Computed values

thermal ALD of Ni on Ni(111) from Ni(tmeda)Cl2, then B2H6, doses: 10 Pa for 2 s then 100 Pa for 10 s, with 5 s purges, tmeda: tetramethylethylenediamine by a mean-field microkinetic model on r2SCAN+rVV10//rev-vdW-DF2 (worse than guessing on published processes) (remark: this model missed its lab check; the model has no sink for the precursor's carbon, so any that stays limits growth; the precursor may be bound too weakly, as this method favours another spin; saturation is unsure, as dense layers rebuild the surface; self-limited growth, with solid B favoured) → net per-cycle Ni growth at 400 °C 0.34 atoms/nm²
thermal ALD of NiSi on Ni/Si-terminated NiSi(010) (axes b < a < c) from Ni(iPr-amd)2, then SiH3N(CH3)2, doses: 10 Pa for 2 s then 100 Pa for 10 s, with 5 s purges, iPr-amd: N,N'-diisopropylacetamidinate by a mean-field microkinetic model on rev-vdW-DF2 (worse than guessing on published processes) (remark: this model missed its lab check; growth from the precursor alone may be false; the precursor already loosens a ligand as it lands; the model has no sink for the precursor's carbon, so any that stays limits growth; self-limited growth, off the film's composition, with solid C favoured) → net per-cycle Ni growth at 400 °C 2.3 atoms/nm², net per-cycle Si growth at 400 °C 4.5 atoms/nm²